Simulation summary

tetragonal RuCu2Al6 (space group No. 139), +1.5% biaxial strain in the (001) plane / PET-OMAD-S (machine-learned potential) / V/N 16.2 Å3/atom